First-principles data

Ir$_4$Ni$_5$ (110) surface (#139), 16.5 Å thin film by vdW-DF2 (remark: doubtful: it includes the strain energy of another functional's geometry) -> surface energy per unit area 2.09 J/m2